Computed values

Within DFT-LDA, Co$_2$Y$_3$Zn (P4/mmm, No. 123) is found to have a magnetization M of 0.06 Bohr magnetons per atom.
a C$_2$Eu(100) slab (I4/mmm, No. 139) (film thickness 3.8 Å) was studied in DFT (PBEsol), where its magnetization M equals 2.32 Bohr magnetons per atom.
Within r2SCAN meta-GGA, an Ag$_3$Al$_3$Co(11$\bar{2}$0) slab (R3m, No. 160) (film thickness 4.3 Å) is found to have a magnetization M of 0.27 Bohr magnetons per atom.
Ba3IrO7 (P4/mbm) was studied in r2SCAN meta-GGA (remark: doubtful), where its magnetization M equals 0.09 Bohr magnetons per atom.
a perovskite GdNiO$_3$(100) slab (Pnma, No. 62) (film thickness 5.5 Å) was studied in HISS, where its magnetization M equals 1.60 Bohr magnetons per atom.
Within r2SCAN meta-GGA, the (001) surface of UCrO4 (P21/c) (8.0 Å film) (remark: doubtful) is found to have a magnetization M of 0.56 Bohr magnetons per atom.
Within r2SCAN meta-GGA, a Co$_4$Ge$_6$Mg(100) slab (I$\bar{4}$2m, No. 121) (film thickness 9.1 Å) is found to have a magnetization M of 0.19 Bohr magnetons per atom.
CoCuAl (P21/m) was studied in DFT (PBEsol), where its magnetization M equals 0.43 Bohr magnetons per atom.
Fe2Pd3Pt3 (Fmmm) was studied in DFT (PBEsol) (remark: not the ground state), where its magnetization M equals 1.07 Bohr magnetons per atom.
Within MS-PBEl, Co4Ni (I4/m) is found to have a magnetization M of 1.59 Bohr magnetons per atom.
Within HSE06 hybrid DFT, an orthorhombic CoGeMn(010) slab (film thickness 3.7 Å) is found to have a magnetization M of 1.98 Bohr magnetons per atom.
A sheet of Br$_6$MnV$_2$ (C2/m, No. 12) (1-layer-thick film) was studied in r2SCAN meta-GGA (remark: not the ground state), where its magnetization M equals 1.22 Bohr magnetons per atom.
A (010) film of MoNiRu (thickness ≈ 8 Å, indices referred to the ordered cell, Co substituted for the outermost Ni) was studied in DFT (PBEsol), where its magnetization M equals 0.25 Bohr magnetons per atom.
Within MS1, a CrNTi(100) slab (P4/nmm, No. 129) (film thickness 7.3 Å) (remark: doubtful) is found to have a magnetization M of 0.25 Bohr magnetons per atom.
The (100) surface of Co4Ni3 (Immm) (6.1 Å film) was studied in vdW-DF-cx, where its magnetization M equals 1.30 Bohr magnetons per atom.
Within DFT (PBEsol), a DyHg(110) slab (Pm$\bar{3}$m, No. 221) (film thickness 7.8 Å) is found to have a magnetization M of 2.36 Bohr magnetons per atom.
Within PBEsol+SOC, a NTiV(11$\bar{2}$0) slab (P3m1, No. 156) (film thickness 5.8 Å) is found to have a magnetization M of 0.18 Bohr magnetons per atom.
Au$_3$Pd$_3$V$_2$ (Fmmm, No. 69) was studied in HSE06 hybrid DFT, where its magnetization M equals 0.68 Bohr magnetons per atom.
Within DFT-LDA, a CoGe$_2$Ir(110) slab (P4/mmm, No. 123) (film thickness 4.1 Å) is found to have a magnetization M of 0.21 Bohr magnetons per atom.
a Mn$_3$TaTi$_2$(110) slab (P4/mmm, No. 123) (film thickness 6.3 Å) was studied in r2SCAN meta-GGA (remark: doubtful), where its magnetization M equals 0.73 Bohr magnetons per atom.
GdP$_5$ (P2$_1$/m, No. 11) was studied in PBEsol+SOC, where its magnetization M equals 1.16 Bohr magnetons per atom.
InPt$_2$Pu$_2$ (P4/mbm, No. 127) was studied in TM (remark: not the ground state), where its magnetization M equals 2.05 Bohr magnetons per atom.
Au$_{16}$Pd$_3$PtU$_4$ (P$\bar{4}$3m, No. 215) was studied in DFT (PBEsol), where its magnetization M equals 0.37 Bohr magnetons per atom.
Within MS0, ordered MnSi$_{0.5}$Ge$_{1.5}$ (Amm2, No. 38) (remark: not the ground state) is found to have a magnetization M of 0.33 Bohr magnetons per atom.
Ge$_2$MnZr (P4/nmm, No. 129) was studied in HSE06 hybrid DFT, where its magnetization M equals 0.95 Bohr magnetons per atom.
The (100) surface of Rh2Pd13 (P-1) (9.0 Å film) was studied in HSE06 hybrid DFT, where its magnetization M equals 0.58 Bohr magnetons per atom.
Within DFT-LDA, a NiPd$_3$(0001) slab (P6$_3$/mmc, No. 194) (film thickness 8.8 Å) is found to have a magnetization M of 0.45 Bohr magnetons per atom.
Within DFT (PBEsol), Fe$_4$Mn$_3$ (I4/mmm, No. 139) is found to have a magnetization M of 1.57 Bohr magnetons per atom.
BaV2CoO8 (P-3) was studied in HISS (remark: doubtful: the run may have ended in a false, metastable or unconverged electronic or spin state), where its magnetization M equals 0.08 Bohr magnetons per atom.
a CCrNW(11$\bar{2}$0) slab (P3m1, No. 156) (film thickness 4.2 Å) was studied in DFT (PBEsol), where its magnetization M equals 0.09 Bohr magnetons per atom.
Within HSE06 hybrid DFT, the (010) surface of EuIrSn2 (Cmcm) (11.0 Å film) is found to have a magnetization M of 1.76 Bohr magnetons per atom.
a Co$_5$FeNi$_{12}$(010) slab (Cmmm, No. 65) (film thickness 10.5 Å) was studied in DFT (PBEsol), where its magnetization M equals 1.08 Bohr magnetons per atom.